Within r2SCAN+rVV10, the reaction P-O + HF → P-F + H-O of one molecule with one P-O bond in BPSG with an atomic ratio B:P:Si = 3:2:14 (modeled as Si28B6P4O75) (attack on P in one PO4 unit, breaking a representative 1.56 Å bond to the O that bridges 1 P and 1 Si at 151°) (remark: the glass is a bond-switching model) is found to have a zero-point contribution to the precursor-state energy (referenced to the gas-phase molecule and pristine glass) of 0.07 eV and a ΔE_ZPE for the reaction (starting from the free gas and the empty glass) of 0.11 eV.